Simulation summary

compound, symmetry, functional, number of electrons in occupied 5p states per I atom, centroid of the occupied I 5p PDOS (E_F = 0) [eV]
EuOI, P4/nmm, r²SCAN+rVV10, 5.2, -1.43